First-principles data

At the DD-PBE0 on HSE06 geometries level, a defect pair of a calcium substitutional on zirconium and a silicon substitutional on zirconium in baddeleyite (zirconia) (charge -1, spin 1/2, about C1 symmetry, nucleus: Zr with 7 O at 2.07 to 2.26 Å, 2.26 Å from the atom with the most spin) (remark: this charge is never the stable one; the isotropic part lacks core polarization) shows a b(⁹¹Zr) (axial hf coupling, A∥ = a + 2b) of -0.39 MHz. At the RPBE ΔSCF on r²SCAN+rVV10 geometries level, a Cl atom (in Cl4Ta; bonded to Ta, and to 2 Ru of the surface) of reacted TaCl5 (split into Cl4Ta (on Al and Ru) and Cl (on Al and Ru)) on bare RuAl(110) (coverage 1.00 per nm²) (remark: not checked against measurements; other products may be lower) shows a ΔE_B(Cl 2p3/2) + Φ(adsorbate-free surface), relative to the average over 5 Cl bonded to Ta in gaseous TaCl5 of -2.51 eV.